First-principles data

ZnZr₈N₄ (space group I4/m, No. 87), isolated Nb impurity; DFT-r2SCAN; heat of solution of niobium on the zinc sublattice: 0.26 eV; E_sol(Nb_Zn) at the solubility limit: 0.26 eV; Nb_Zn defect relaxation volume ΔV_rel: 2.7 Å3